short-circuited CoSi<sub>2</sub>(111)/Ga<sub>0.67</sub>Sc<sub>0.33</sub>N(0001)/CoSi<sub>2</sub>(111) capacitor with a wurtzite film and Si-terminated electrodes, 8 cation planes thick, ordered alloy with zigzag chains of the rarer cation, fluorite-type CoSi2 strained to fit the film, abrupt single-domain model, at the interface that the polarization points toward by r2SCAN+rVV10 (remark: not checked against measurements) => film–electrode spacing, measured from the outermost cations to the first electrode plane 2.29 Å, rumpling of the electrode's first atomic plane 0.17 Å, Bader charge per unit area of the electrode half nearer the interface -2.49 e/nm², average net Bader charge of the outermost N in the film -1.64 e, z(outermost N) − z(outermost cations) in the film (z pointing outward) -0.59 Å
Al(001) top electrode / P4mm BaTiO<sub>3</sub>(001) / SrO-terminated SrRuO<sub>3</sub>(001) bottom electrode stack under short-circuit conditions, 17 cation planes thick, ending in TiO2, cubic perovskite SrRuO3 and fcc Al strained to fit the film, abrupt single-domain model, polarized away from the top interface, at the interface that the polarization points toward by r2SCAN+rVV10 (remark: not checked against measurements; an electrode reconstructed) => film–electrode spacing, measured from the outermost cations to the first electrode plane 1.87 Å, rumpling of the electrode's first atomic plane 0.14 Å, Bader charge per unit area of the electrode half nearer the interface 0.27 e/nm², average net Bader charge of the outermost O in the film -1.32 e, z(outermost O) − z(outermost cations) in the film (z pointing outward) -0.11 Å